{"compound": "monoclinic Pd3RuSiGe3", "space_group": "Pm", "method": "optPBE-vdW", "mean atomic volume [A^3/atom]": 16}
{"compound": "SrTe3", "space_group": "P-421m", "method": "AM05", "mean atomic volume [A^3/atom]": 32}
{"compound": "orthorhombic LiHTe", "space_group": "Pmc2_1", "method": "DFT-PBEsol", "mean atomic volume [A^3/atom]": 22}
{"compound": "orthorhombic NiPtCaGe2", "space_group": "F222", "method": "DFT (r2SCAN)", "mean atomic volume [A^3/atom]": 18}
{"compound": "hexagonal Ni3Mg", "space_group": "P6_3/mmc", "method": "DFT (r2SCAN)", "remark": "doubtful", "mean atomic volume [A^3/atom]": 12}
{"compound": "Na2CdSiSe3S", "space_group": "Cm", "method": "PET-OMAD-S (machine-learned potential)", "mean atomic volume [A^3/atom]": 23}
{"compound": "hexagonal RuTaGe", "space_group": "P-6m2", "method": "PET-OMAD-S (machine-learned potential)", "mean atomic volume [A^3/atom]": 15}
{"compound": "orthorhombic MoRe2Ti5", "space_group": "Pmm2", "method": "DFT (r2SCAN)", "mean atomic volume [A^3/atom]": 16}